Simulation summary

With r2SCAN meta-GGA, we obtain for α-Cr (+0.5% equibiaxial strain in (001)) a density of states within about 0.2 eV of the Fermi energy of 0.624 states/eV per atom, an average Fermi velocity of 5.599 10⁵ m/s, a strain energy Es of 1.039 meV per atom and a direction-averaged in-plane stress σip (positive for tension) of 2.956 GPa.

With BEEF-vdW, we obtain for PdCuBiSeS [Cmc2_1, no. 36] a density of states within about 0.2 eV of the Fermi energy of 0.631 states/eV per atom.

With rMS-RPBEl, we obtain for In2BiSe [R-3m, no. 166] (keeping the In2BiTe lattice) a density of states within about 0.2 eV of the Fermi energy of 0.439 states/eV per atom and an average Fermi velocity of 8.334 10⁵ m/s.

Calculations on MnNi5 [Cmmm, no. 65] with DFT-LDA yield a density of states within about 0.2 eV of the Fermi energy of 1.404 states/eV per atom, a spin polarization near the Fermi level of -6.08 % and a maximum spin magnetic moment on a single atom of 2.748 Bohr magnetons.

With r2SCAN meta-GGA, we obtain for NbW2Mo4 [C2/m, no. 12] (+1.6% [001] uniaxial strain, lateral dimensions fixed) a density of states within about 0.2 eV of the Fermi energy of 0.463 states/eV per atom and an axial stress under uniaxial loading (tensile positive) of 6.320 GPa.

Calculations on ZrCuF6 [Fm-3m, no. 225] (keeping the ZrAuF6 lattice) with MVS (remark: doubtful: the average over energy may be far from the value at the Fermi level itself, and can even change the other way) yield a density of states within about 0.2 eV of the Fermi energy of 0.570 states/eV per atom.

With DFT-LDA, we obtain for CaPdP [P6_3/mmc, no. 194] (-2% equibiaxial strain in (10-10)) a density of states within about 0.2 eV of the Fermi energy of 0.641 states/eV per atom.

With SOGGA, we obtain for WNb2Mo4 [R3m, no. 160] a density of states within about 0.2 eV of the Fermi energy of 0.848 states/eV per atom.

Calculations on ZrSnSe4 [P2/m] (on the lattice of ZrPtSe4) with r2SCAN+D3(BJ) yield a density of states within about 0.2 eV of the Fermi energy of 0.075 states/eV per atom.

With r2SCAN meta-GGA, we obtain for MgCuZn2Se4 [I-42m, no. 121] (uniaxial strain ε = -1% along [100]) (remark: doubtful: the average over energy may be far from the value at the Fermi level itself, and can even change the other way) a density of states within about 0.2 eV of the Fermi energy of 0.648 states/eV per atom.

Calculations on Pt2In [P6_3/mmc, no. 194] (+2% equibiaxial strain in (0001)) with DFT (PBEsol) yield a density of states within about 0.2 eV of the Fermi energy of 0.389 states/eV per atom, a strain energy Es of 17.08 meV per atom and a direction-averaged in-plane stress σip (positive for tension) of 7.843 GPa.

With r2SCAN meta-GGA, we obtain for bcc Y [Im-3m, no. 229] (pressure: 2 GPa) a density of states within about 0.2 eV of the Fermi energy of 2.239 states/eV per atom, an average Fermi velocity of 2.968 10⁵ m/s, a Hill shear modulus of 7.22 GPa, a Hill-averaged Young's modulus of 20.55 GPa, an elastic tensor component C11 of 46.00 GPa and an elastic tensor component C12 of 43.99 GPa. In the lab, Y (P63/mmc) at ambient pressure shows a Young's modulus of 65 GPa. In the lab, Y (hcp, P63/mmc) at ambient pressure shows a shear modulus of 25.8 GPa.

With MS-PBEl, we obtain for Ir4Ni3Ga [I4/mmm, no. 139] a density of states within about 0.2 eV of the Fermi energy of 1.067 states/eV per atom.

Calculations on MnTe5F [P-1, no. 2] with HSE06 hybrid DFT yield a density of states within about 0.2 eV of the Fermi energy of 0.229 states/eV per atom, a spin polarization near the Fermi level of 35.12 % and a maximum spin magnetic moment on a single atom of 4.432 Bohr magnetons.

With SCAN+rVV10, we obtain for UAgSn [P6_3/mmc, no. 194] a density of states within about 0.2 eV of the Fermi energy of 1.063 states/eV per atom, a spin polarization near the Fermi level of 47.34 % and a maximum spin magnetic moment on a single atom of 2.996 Bohr magnetons.

Calculations on Nb2PdTe4 [C2/m, no. 12] with r2SCAN meta-GGA yield a density of states within about 0.2 eV of the Fermi energy of 0.584 states/eV per atom, a Hill shear modulus of 26.94 GPa, a Hill-averaged Young's modulus of 71.99 GPa, a ν_VRH of 0.336, an aggregate compressional wave velocity VP of 3.718 km s⁻¹ and a polycrystalline shear wave velocity of 1.846 km s⁻¹.

With HSE06 hybrid DFT, we obtain for YFeC2 [P4/nmm, no. 129] (keeping the LuFeC2 lattice) a density of states within about 0.2 eV of the Fermi energy of 0.287 states/eV per atom, a spin polarization near the Fermi level of 8.66 % and a maximum spin magnetic moment on a single atom of 2.041 Bohr magnetons.

With WC, we obtain for Cd2WNbN4 [P-6m2, no. 187] a density of states within about 0.2 eV of the Fermi energy of 0.358 states/eV per atom.

Calculations on Zr4SnC2Se [P-6m2, no. 187] (-2.25% biaxial strain in (0001), no Poisson relaxation) with HSE06 hybrid DFT yield a density of states within about 0.2 eV of the Fermi energy of 0.288 states/eV per atom, a strain energy Es of 19.52 meV per atom and a direction-averaged in-plane stress σip (positive for tension) of -8.485 GPa.

Calculations on NbIrSi [Imma, no. 74] with optB88-vdW yield a density of states within about 0.2 eV of the Fermi energy of 0.543 states/eV per atom.

With DFT-LDA, we obtain for Ti3NbRu2 [P4/mmm, no. 123] a density of states within about 0.2 eV of the Fermi energy of 0.624 states/eV per atom.

With vdW-DF3-opt1, we obtain for RuCo4Al5 [Cmmm, no. 65] a density of states within about 0.2 eV of the Fermi energy of 0.294 states/eV per atom.

With HSE06+D3(BJ), we obtain for Sn3S3Se2Te [P3m1, no. 156] (+0.8% equibiaxial strain in (0001)) (remark: doubtful: the average over energy may be far from the value at the Fermi level itself, and can even change the other way) a density of states within about 0.2 eV of the Fermi energy of 0.090 states/eV per atom.

Calculations on Fe6Co2PdNi [P4mm] with rVV10 yield a density of states within about 0.2 eV of the Fermi energy of 0.906 states/eV per atom, a spin polarization near the Fermi level of -45.03 % and a maximum spin magnetic moment on a single atom of 2.835 Bohr magnetons.

Calculations on Ta3Ag [Cmmm, no. 65] (pressure: 8 GPa) with r2SCAN meta-GGA yield a density of states within about 0.2 eV of the Fermi energy of 0.750 states/eV per atom and an average Fermi velocity of 4.269 10⁵ m/s.

With DFT (PBEsol), we obtain for PbSiGe2 [Amm2] (+0.8% uniaxial strain along [100]) a density of states within about 0.2 eV of the Fermi energy of 0.088 states/eV per atom, a strain energy Es of 0.345 meV per atom and an axial stress under uniaxial loading (tensile positive) of 0.644 GPa.

Calculations on Zr2V3Cr [R-3m, no. 166] with DFT-LDA yield a density of states within about 0.2 eV of the Fermi energy of 1.436 states/eV per atom.

Calculations on NiFe8Pt [Cmmm, no. 65] with DFT (PBEsol) yield a density of states within about 0.2 eV of the Fermi energy of 1.056 states/eV per atom, a spin polarization near the Fermi level of 10.22 % and a maximum spin magnetic moment on a single atom of 2.509 Bohr magnetons.

Calculations on Ag4Cu3Al [I4/mmm, no. 139] (uniaxial strain ε = +3.6% along [001]) with DFT-LDA yield a density of states within about 0.2 eV of the Fermi energy of 0.282 states/eV per atom.

Calculations on NbPt2Ni [I4/mmm, no. 139] with DFT (PBEsol) yield a density of states within about 0.2 eV of the Fermi energy of 0.485 states/eV per atom, an average Fermi velocity of 4.454 10⁵ m/s, a Hill shear modulus of 119.4 GPa, a Hill-averaged Young's modulus of 312.1 GPa, an elastic tensor component C11 of 370.2 GPa and an elastic tensor component C12 of 229.6 GPa.

With r2SCAN meta-GGA, we obtain for Cu3InSn3Bi [Pmm2, no. 25] (pressure: 3 GPa) (remark: doubtful: the k-mesh, or the interpolation on it, may be too coarse) a density of states within about 0.2 eV of the Fermi energy of 0.329 states/eV per atom.

With r2SCAN meta-GGA, we obtain for Ti2O [P4_2/mnm, no. 136] a density of states within about 0.2 eV of the Fermi energy of 0.598 states/eV per atom.